[PW91] C2TaZr (space group P4/mmm, tetragonal): formation energy = -0.8 eV per atom
[PET-MAD-S 1.6 (machine-learned potential)] AlBN2 (space group P3m1, trigonal): formation energy = -1.1 eV per atom
[r2SCAN] C2HfNb (space group P-3m1, trigonal): formation energy = -0.5 eV per atom
[PBE] ordered CsI0.75Br0.25 (space group Im-3m, cubic): formation energy = -2.0 eV per atom